First-principles data

Au at the Σ9 (221)[1-10] symmetric tilt grain boundary in bcc Mo, one solute atom per 0.89 nm² / DFT (PBEsol) (remark: the same calculation in r2SCAN missed its lab check) / energy change on moving the solute from a substitutional site in bulk Mo to the most stable segregation site -1.43 eV
Mg segregant at the N-terminated Mo(110)/TiN(111) coincidence interface, on the most strongly compressed Mo site, 0.98 nm²/solute, 14:13 matched surface cells, rotated 0.8°, TiN strained by 0.2%/-2.7% / DFT (r2SCAN) (remark: not checked against measurements; an idealized interface, with no sites tried inside the TiN) / solute binding energy relative to a substitutional site in bulk Mo, negative if bound -0.88 eV